First-principles data

HSE06 hybrid DFT predicts that In3Al3Sb2As4 (space group P3m1) ((11-20) in-plane biaxial strain of -3%, no out-of-plane cell relaxation) (remark: without LO-TO splitting) has a maximum zone-center phonon frequency (no LO-TO splitting) of 397 cm^-1. PET-MAD-S 1.6 (machine-learned potential) gives AgF2H (space group P63/mmc) (remark: without LO-TO splitting) a maximum zone-center phonon frequency (no LO-TO splitting) of 2222 cm^-1. HSE06 hybrid DFT predicts that Mn2Co3Al (space group Cmmm) (remark: doubtful; without LO-TO splitting) has a maximum zone-center phonon frequency (no LO-TO splitting) of 325 cm^-1. AM05 gives Li2GeN2 (space group I4/mmm) (remark: without LO-TO splitting) a maximum zone-center phonon frequency (no LO-TO splitting) of 924 cm^-1. r2SCAN meta-GGA gives Z-phase TaCrN (space group P4/nmm) (+0.75% biaxial strain in the (001) plane) (remark: without LO-TO splitting) a maximum zone-center phonon frequency (no LO-TO splitting) of 585 cm^-1. HSE06 hybrid DFT predicts that Hf2MoIn (space group P4/mmm) (remark: without LO-TO splitting) has a maximum zone-center phonon frequency (no LO-TO splitting) of 205 cm^-1. PET-MAD-S 1.6 (machine-learned potential) gives CdHgSe2 (space group R3m) (remark: without LO-TO splitting) a maximum zone-center phonon frequency (no LO-TO splitting) of 185 cm^-1. BLYP predicts that TaPd (space group P4/nmm) (uniaxially strained by +1.6% along [100]) (remark: without LO-TO splitting) has a maximum zone-center phonon frequency (no LO-TO splitting) of 169 cm^-1. r2SCAN meta-GGA gives MgAg2SnS4 (space group I-42m) (remark: without LO-TO splitting) a maximum zone-center phonon frequency (no LO-TO splitting) of 341 cm^-1. SevenNet-0+D3(BJ) (machine-learned potential) gives Mg4SnZnO6 (space group P-3m1) (remark: without LO-TO splitting) a maximum zone-center phonon frequency (no LO-TO splitting) of 614 cm^-1. GFN1-xTB (tight binding) gives TiSi3C4 (space group P3m1) (remark: without LO-TO splitting) a maximum zone-center phonon frequency (no LO-TO splitting) of 790 cm^-1. MACE-MPA-0 (machine-learned potential) predicts that HfTaZn (space group Ima2) (remark: without LO-TO splitting) has a maximum zone-center phonon frequency (no LO-TO splitting) of 220 cm^-1. GGA-PBEsol gives Sn2Cd2SSe3 (space group R3m) (cell parameters taken from Sn2Ge2SSe3) (remark: doubtful: it relaxed to a cell whose proportions differ from the given one's by over 8%; without LO-TO splitting) a maximum zone-center phonon frequency (no LO-TO splitting) of 209 cm^-1. EAM (force field) predicts that TaNiCo4 (space group F-43m) (remark: without LO-TO splitting) has a maximum zone-center phonon frequency (no LO-TO splitting) of 468 cm^-1. r2SCAN meta-GGA gives BaIn4Bi2 (space group C2/m) (remark: without LO-TO splitting) a maximum zone-center phonon frequency (no LO-TO splitting) of 128 cm^-1. PET-OMat-S (machine-learned potential) predicts that MoP2 (space group C2/m) (under biaxial strain of -1.5% in the (001) plane) (remark: without LO-TO splitting) has a maximum zone-center phonon frequency (no LO-TO splitting) of 468 cm^-1.